Computed values

Crystal, Space group, Case, Method, Remark, CBM effective mass [mₑ], observed
CaHgAsI, Pmm2, -, PBE+SOC, -, 0.26, -
Pb2ZrTiO6, P4mm, -1% uniaxial strain along [110], PBE, -, 0.94, -
Cu2CdSiSe4, "I-4, No. 82", -, PBEsol, -, 0.06, -
TaVO5, "P2_1/m, No. 11", -, PBEsol, doubtful, 3.19, -
HfSnSi2O8, "I-4m2, No. 119", -1.5% uniaxial strain along [001], PBEsol, -, 0.42, -
Sb3B4N7, "Cm, No. 8", at 2 GPa, r2SCAN+rVV10, doubtful: the gap is so narrow that the bands may be inverted, 0.25, -
HfSiO4, "F-43m, No. 216", -, GLLB-SC, -, 0.69, -
ScGaB2N4, P-42m, -, PBEsol, -, 1.12, -
corundum-type In2O3, "R-3c, No. 167", +1.5% biaxial strain in the (0001) plane, PBE, -, 0.14, unstrained In2O3 (Ia-3): electron mass 0.3 m_e (crystalline)
ScAlO3, R3c, -, PBEsol, doubtful, 2.73, -
Li2CO3, "C2/m, No. 12", -, mBJ, -, 2.20, -
ScBi2FeO6, R3, +3% biaxial strain in the (0001) plane, PBE, doubtful, 3.50, -
Al3AsSb2, "P3m1, No. 156", -, PBEsol, doubtful: the gap is so narrow that the bands may be inverted, 0.19, -
InAlN2, "Cm, No. 8", -, PBE+D3, -, 0.16, -
Sc3In2N5, "R-3m, No. 166", +3% biaxial strain in the (0001) plane, PBE, -, 0.68, -
wurtzite SiC, -, +0.8% biaxial strain in the (10-10) plane, revTPSS, -, 0.35, unstrained SiC (phase not stated): electron mass 0.6 m_e (mean value)
Hf3ZrSe8, "P-42m, No. 111", -, PBE, -, 0.38, -
ScHf2TaO8, "I-4, No. 82", -, PBE, -, 1.79, -
GeZr2O6, "C222, No. 21", -, r2SCAN, -, 0.65, -
MgGeZn2O4, "P3m1, No. 156", -, r2SCAN, doubtful, 0.33, -
pyrochlore La2Ti2O7, "Fd-3m, No. 227", -, PBEsol, -, 0.89, -
Mg3SiGe2N6, "P31c, No. 159", -, r2SCAN, -, 0.21, -
W3MoS7Se, "P3m1, No. 156", -1.5% uniaxial strain along [1-100], PBE+D3(BJ), doubtful, 0.57, -
M'-LuTaO4, "P2/c, No. 13", +0.5% uniaxial strain along [010], r2SCAN, -, 2.06, -
SnSi3C4, "Cm, No. 8", -, GFN1-xTB (tight binding), doubtful, 0.63, -
Li2TaNbO6, P4/m, at 10 GPa, PBE, -, 0.46, -
MgCd2BeS4, "P3m1, No. 156", -, PBE, -, 0.21, -
InAl4Sb5, "R3m, No. 160", -, PBE, -, 0.05, -
BaPbZr2O6, "I-42m, No. 121", -, SCAN, doubtful, 0.47, -
B1 LiF, -, at 5 GPa, LDA, -, 1.03, -
Bi4SeS5, P21/m, -, vdW-DF-cx, -, 0.29, -
SnSi5C6, "P3m1, No. 156", -1.5% uniaxial strain along [11-20], PBE, -, 0.43, -